Computed values

At the HISS level, an In dangling bond (backed by two P and one O) with Mg in place of the In near the interface of Al2O3 on In-terminated InP(001) (0.4 Å into the InP from interface 1, its upper cation-terminated (001) face against Al2O3) (remark: one site in one model; shallow levels aren't counted) shows a stable charge state across the InP band gap of 0.00 e.